Task: estimate the PBE+D4 result for a neutral Cu interstitial in delafossite LaCuO₂ (under -1.5% of biaxial strain in the (0001) plane (on the ordered crystal's own axes), 28-atom cell).
Answer: total spin magnetic moment of the cell 1 Bohr magnetons and highest spin magnetic moment among all atomic sites 0.259 Bohr magnetons